Q: What does r2SCAN+rVV10 give for CH₃ON₅ (Cc, no. 9)?
A: The formation energy is 0.0 eV/atom.

Q: What does DFT (r2SCAN) give for CaRuB (P-6m2, no. 187)?
A: The formation energy is -0.3 eV/atom.

Task: estimate the DFT (r2SCAN) result for Hf4FeCuP2 (Pm).
Answer: formation energy -0.8 eV/atom

Task: estimate the DFT (r2SCAN) result for MnCo2Sn3 (Cmmm).
Answer: formation energy 0.0 eV/atom

Task: estimate the r2SCAN+rVV10 result for TlInGaBr₃ (P2₁/m, no. 11).
Answer: formation energy -0.7 eV/atom

Q: What does DFT (r2SCAN) give for MgRhAl₂ (Cmcm, no. 63)?
A: The formation energy is -0.6 eV/atom.

Task: estimate the DFT (r2SCAN) result for Sr2MgAu3Al4 (P-4m2).
Answer: formation energy -0.6 eV/atom

Q: What does DFT (r2SCAN) give for Co2Zn3Si (Fd-3m)?
A: The formation energy is -0.2 eV/atom.

Task: estimate the r2SCAN+rVV10 result for La2Y3ScTe6 (C2/m).
Answer: formation energy -1.6 eV/atom

Task: estimate the r2SCAN+rVV10 result for Li3YBr6 (C2).
Answer: formation energy -1.9 eV/atom

Task: estimate the DFT (r2SCAN) result for Li2Ba2CeS5 (C2/m).
Answer: formation energy -2.1 eV/atom

Q: What does DFT (r2SCAN) give for KLi₆RhO₆ (R-3m, no. 166)?
A: The formation energy is -1.7 eV/atom.